Task: estimate the the Bethe-Salpeter equation (on r2SCAN's bands) result for tetragonal LiSrGaAl<sub>2</sub>N<sub>4</sub> (space group #84).
Answer: BSE-calculated electron–hole binding energy of the lowest-lying spin-singlet exciton 0.361 eV and energy spacing from the lowest singlet exciton (S<sub>1</sub>) to the first nondark one 0.000 meV